DFT results

| compound | symmetry | method | theoretical minimum direct band gap [eV] | measured |
|---|---|---|---|---|
| defect chalcopyrite ZnGa2Se4 | I-4 | HSE06@PBE | 2.388 | band gap 2.2 eV (defect chalcopyrite, 298 K, approximate) |